Simulation summary

compound, system, functional, remark, result
glassy Ga2O3, "Ga atom (bonded to 5 O at 1.88 to 1.97 Å), quenched sample no. 2, free of defects", r²SCAN with semicore states, such values missed their lab check; a learned potential made the glass, C_Q (e²qQ/h) of ⁷¹Ga 22.0 MHz
"In-Ga-Zn oxide (amorphous, 1:3:2 metal atomic ratio)", "Ga atom (bonded to 4 O; 2.95 Å from the defect) at an O vacancy holding one H (charge +1; as H on metal; the missing O was bonded to 2 Ga and 1 Zn; nearest metals Ga at 1.7 Å, Zn at 1.9 Å, Ga at 2.1 Å, Ga at 2.9 Å and In at 3.5 Å)", LAK on r²SCAN geometries, such values missed their lab check; a learned potential made the glass, C_Q (e²qQ/h) of ⁷¹Ga 10.6 MHz
reduced-density amorphous InGaZnO4 (ρ = 5.24 g cm⁻³), "Ga atom (bonded to 4 O; 3.65 Å from the defect) at interstitial H (charge -1; as H on metal; nearest metals Zn at 1.7 Å, Zn at 1.8 Å, Zn at 3.5 Å, Ga at 3.6 Å and In at 3.7 Å)", DFT (r2SCAN), such values missed their lab check; a learned potential made the glass; usually not the lowest form at this charge; includes a lasting rearrangement of the glass, C_Q (e²qQ/h) of ⁷¹Ga 10.1 MHz; quadrupolar asymmetry parameter ηQ 0.22
amorphous ternary oxide containing indium and gallium in a mole ratio of 1 to 1, "Ga atom (bonded to 4 O at 1.80 to 1.90 Å), quenched sample no. 4, free of defects", LAK on r²SCAN geometries, such values missed their lab check; a learned potential made the glass, C_Q (e²qQ/h) of ⁷¹Ga 22.9 MHz